At the PBEsol ΔSCF on r2SCAN+rVV10 geometries level, a C atom (in C12H34N4Zr; bonded to 3 H and C; 1.3 Å above the adsorbate-free surface's top heavy atom; one of 3 alike) of reacted Zr(NEtMe)4 (turned into C12H34N4Zr (with H2 from the slab, on O)) on OH-terminated amorphous SiO₂ (4.1 OH nm⁻²) (adsorbed at an areal density of 0.69/nm²) (remark: its lab check passed, but had no case like this; one small patch, and a learned potential made the glass; the surface is metastable, as it has a lower form; other products may be lower) shows a C 1s core-level binding energy (CLBE, from the surface's pre-adsorption vacuum level, aligned to one measured peak) of 290.56 eV.